First-principles data

Compound  System  Method  Remark  out-of-plane IR intensity per cell [km/mol]
hydroxylated α-cristobalite SiO2(101) (single silanols, 4.9 OH/nm²)  band of the antisymmetric N-C stretch of CH3 bonded to N (mixed with the rock of CH3 bonded to N; the lower in wavenumber of 2 such; one mode per cell) at the reacting site after the step O-H* + HfCp(NMe2)3 → O-Hf(NMe2)3* + CpH, cell area 1.6 nm²  r2SCAN+rVV10  not checked against measurements; the product may have lower forms  12